Calculated properties

rev-vdW-DF2 gives the formation of CH3* and SiH* from SiHCH3* on (021)-oriented C49-TiSi2 with silicon termination (axis convention a < c < b) a C-Si distance in the transition state (breaking bond) of 2.17 Å, a magnitude of the transition state's imaginary frequency (rigid slab) of 261 cm-1, a net Bader charge on the adsorbate in the transition state of -0.35 e and a zero-point correction to the forward barrier of -0.04 eV.